DFT results

compound & space group & case & experimental value & functional & remark & result \\
\hline
NaTaN2 & R-3m & (11-20) surface, 6.2 Å film & - & SevenNet-0 (machine-learned potential) & - & specific surface energy 1.27 J/m² \\
S & No. 154 & - & S (Fddd): band gap 2.6 eV (300 K) & HSE06 & - & calculated E$_{gap}$ 2.83 eV \\
SnPtS4 & P2/m & - & - & rev-vdW-DF2 & - & calculated E$_{gap}$ 0.72 eV \\
fluorite-type CoSi$_2$ & No. 225 & neutral Si-site vacancy (V$_{Si}$), 24-atom supercell & - & BLYP & - & D(E) averaged from about 0.4 eV below to about 0.4 eV above E$_F$ 0.434 states/eV per atom \\
TaN & I41md & - & TaN (hexagonal): Young's modulus 590 GPa & r²SCAN & - & isotropic shear modulus μ (Hill approximation) 270.5 GPa; E$_{Hill}$ 648.5 GPa; elastic constant C$_{11}$ 782.1 GPa; elastic constant C$_{12}$ 165.9 GPa; elastic constant C$_{13}$ 156.8 GPa; elastic constant C$_{33}$ 708.7 GPa \\
Janus PtSSe & - & ultrathin sheet, 1-layer slab & - & LDA & doubtful & E$_{vac}$ − E$_{CBM}$ 5.10 eV \\
PtNi$_4$ & No. 12 & - & - & MACE-MPA-0 (machine-learned potential) & - & E$_f$ -0.03 eV per atom \\
Ba3CaTi4O12 & Im-3m & - & - & PBE0 & doubtful: it includes the strain energy of another functional's geometry & energy relative to the composition-weighted average of BaTiO$_3$ and CaTiO$_3$ in their Pm$\bar{3}$m forms 9.375 meV atom⁻¹ \\